{"compound": "Ni2Si (dinickel silicide)", "space_group": "Pnma, no. 62", "system": "He_i migration, [100] direction, where diffusivity is lowest", "method": "r2SCAN + harmonic transition-state theory", "remark": "not checked against measurements; an unconverged hop may be higher; most of the impurity would be trapped at vacancies, so a measured diffusivity would be lower", "log10 of the diffusivity in m²/s (100 °C)": -14.5, "log10 of the diffusivity in m²/s (400 °C)": -10.8, "log10 of the diffusivity in m²/s (800 °C)": -9.3, "activation energy of diffusion (Arrhenius slope at 400 °C) [eV]": 0.58, "log10 of the diffusion prefactor D0 in m²/s (400 °C)": -6.5}
{"compound": "Al3Ni2", "space_group": "P-3m1, no. 164", "system": "Br_i migration, Br on the Ni site with that Ni atom displaced, slowest direction, along [001]", "method": "r2SCAN + harmonic transition-state theory", "remark": "not checked against measurements; the lowest interstitial has a host atom off its site, which may take a high barrier to reach; one saddle of the network is mostly a move of host atoms, with an assumed prefactor; most of the impurity would be trapped at vacancies, so a measured diffusivity would be lower; reaching this path from the most stable site may cost more", "log10 of the diffusivity in m²/s (100 °C)": -44.4, "log10 of the diffusivity in m²/s (400 °C)": -27.2, "log10 of the diffusivity in m²/s (800 °C)": -19.2, "activation energy of diffusion (Arrhenius slope at 400 °C) [eV]": 2.85, "log10 of the diffusion prefactor D0 in m²/s (400 °C)": -5.8}
{"compound": "added helium atom in amorphous Ta2N", "system": "mean across supercells, quantum tunneling not included", "method": "r2SCAN + harmonic transition-state theory", "remark": "not checked against measurements; a cell of the glass isn't fully settled; the settled glass's own saddles weren't calculated, which makes the barrier unsure; mostly host atoms move at a saddle, so the prefactor is poor; a most stable site has a host atom moved to another place, and a lower one may have been missed; one hop may have a higher saddle; for H in metallic glasses such barriers are mostly above the measured ones; a learned potential made the glass; may be off by several orders of magnitude", "log10 of the diffusivity in m²/s (25 °C)": -53.6, "log10 of the diffusivity in m²/s (100 °C)": -44.1, "log10 of the diffusivity in m²/s (400 °C)": -27.3}
{"compound": "TiB2 (titanium diboride)", "space_group": "P6/mmm, no. 191", "system": "Cl_i migration, [001] direction, where diffusivity is lowest", "method": "r2SCAN+rVV10 + harmonic transition-state theory on rescaled r2SCAN geometries and vibrations", "remark": "not checked against measurements; the barrier for three-dimensional diffusion is at rougher settings; one hop wasn't confirmed by a DFT saddle, so a barrier may be higher; most of the impurity would be trapped at vacancies, so a measured diffusivity would be lower", "log10 of the diffusivity in m²/s (100 °C)": -35.7, "log10 of the diffusivity in m²/s (400 °C)": -22.5, "log10 of the diffusivity in m²/s (800 °C)": -16.4, "activation energy of diffusion (Arrhenius slope at 400 °C) [eV]": 2.20, "log10 of the diffusion prefactor D0 in m²/s (400 °C)": -6.1}
{"compound": "N2TaTi", "space_group": "I41/amd, no. 141", "system": "F_i migration, along the fastest diffusion direction, nearly isotropic", "method": "PBEsol + harmonic transition-state theory on rescaled r2SCAN geometries and vibrations", "remark": "not checked against measurements; the real crystal is probably full of vacancies, unlike this ideal one; most of the impurity would be trapped at vacancies, so a measured diffusivity would be lower", "log10 of the diffusivity in m²/s (100 °C)": -18.5, "log10 of the diffusivity in m²/s (400 °C)": -13.3, "log10 of the diffusivity in m²/s (800 °C)": -10.8, "activation energy of diffusion (Arrhenius slope at 400 °C) [eV]": 0.87, "log10 of the diffusion prefactor D0 in m²/s (400 °C)": -6.8}
{"compound": "TaB2", "space_group": "P6/mmm", "system": "O migration by the interstitial mechanism, in the slowest direction, along [001]", "method": "r2SCAN + harmonic transition-state theory", "remark": "not checked against measurements; the real crystal is probably full of vacancies, unlike this ideal one; a lower path may have been missed; most of the impurity would be trapped at vacancies, so a measured diffusivity would be lower", "log10 of the diffusivity in m²/s (100 °C)": -24.6, "log10 of the diffusivity in m²/s (400 °C)": -16.4, "log10 of the diffusivity in m²/s (800 °C)": -12.5, "activation energy of diffusion (Arrhenius slope at 400 °C) [eV]": 1.37, "log10 of the diffusion prefactor D0 in m²/s (400 °C)": -6.1}
{"compound": "RhAl", "space_group": "Pm-3m", "system": "Br migration by the interstitial mechanism", "method": "r2SCAN+rVV10 + harmonic transition-state theory on rescaled r2SCAN geometries and vibrations", "remark": "not checked against measurements; the small cell strains the interstitial, raising its energy; the small cell strains the saddle, raising its energy; most of the impurity would be trapped at vacancies, so a measured diffusivity would be lower", "log10 of the diffusivity in m²/s (100 °C)": -16.7, "log10 of the diffusivity in m²/s (400 °C)": -12.5, "log10 of the diffusivity in m²/s (800 °C)": -10.5, "activation energy of diffusion (Arrhenius slope at 400 °C) [eV]": 0.71, "log10 of the diffusion prefactor D0 in m²/s (400 °C)": -7.2}
{"compound": "NbC (niobium carbide)", "space_group": "Fm-3m, no. 225", "system": "O_i migration, host C pushed off its site and replaced by O in the relaxed initial state", "method": "PBEsol + harmonic transition-state theory on rescaled r2SCAN geometries and vibrations", "remark": "not checked against measurements; most of the impurity would be trapped at vacancies, so a measured diffusivity would be lower; reaching this path from the most stable site may cost more", "log10 of the diffusivity in m²/s (100 °C)": -26.9, "log10 of the diffusivity in m²/s (400 °C)": -18.4, "log10 of the diffusivity in m²/s (800 °C)": -14.5, "activation energy of diffusion (Arrhenius slope at 400 °C) [eV]": 1.40, "log10 of the diffusion prefactor D0 in m²/s (400 °C)": -7.9}
{"compound": "added oxygen atom in amorphous Ti35Al15N50", "system": "mean across supercells, quantum tunneling not included", "method": "PBEsol + harmonic transition-state theory on rescaled r2SCAN geometries and vibrations", "remark": "not checked against measurements; the glass itself settled at a saddle, which makes this unsure; one hop may have a higher saddle; a most stable site has a host atom moved to another place, and a lower one may have been missed; leaves out a cell with no converged saddle; for H in metallic glasses such barriers are mostly above the measured ones; a learned potential made the glass; may be off by several orders of magnitude", "log10 of the diffusivity in m²/s (25 °C)": -59.6, "log10 of the diffusivity in m²/s (100 °C)": -49.0, "log10 of the diffusivity in m²/s (400 °C)": -30.1}
{"compound": "WC (tungsten carbide)", "space_group": "P-6m2, no. 187", "system": "Br_i migration, in its stable configuration Br displaces C and occupies its site, in the direction of fastest diffusion, which lies in the (001) plane", "method": "r2SCAN + harmonic transition-state theory", "remark": "not checked against measurements; the small cell strains the interstitial, raising its energy; the small cell strains the saddle, raising its energy; one saddle of the network is mostly a move of host atoms, with an assumed prefactor; a lower path may have been missed; most of the impurity would be trapped at vacancies, so a measured diffusivity would be lower", "log10 of the diffusivity in m²/s (100 °C)": -93.7, "log10 of the diffusivity in m²/s (400 °C)": -55.0, "log10 of the diffusivity in m²/s (800 °C)": -37.1, "activation energy of diffusion (Arrhenius slope at 400 °C) [eV]": 6.42, "log10 of the diffusion prefactor D0 in m²/s (400 °C)": -7.0}
{"compound": "Mo3Si (trimolybdenum silicide)", "space_group": "Pm-3n, no. 223", "system": "C_i migration", "method": "PBEsol + harmonic transition-state theory on rescaled r2SCAN geometries and vibrations", "remark": "not checked against measurements; most of the impurity would be trapped at vacancies, so a measured diffusivity would be lower", "log10 of the diffusivity in m²/s (100 °C)": -10.2, "log10 of the diffusivity in m²/s (400 °C)": -8.7, "log10 of the diffusivity in m²/s (800 °C)": -7.9, "activation energy of diffusion (Arrhenius slope at 400 °C) [eV]": 0.26, "log10 of the diffusion prefactor D0 in m²/s (400 °C)": -6.7}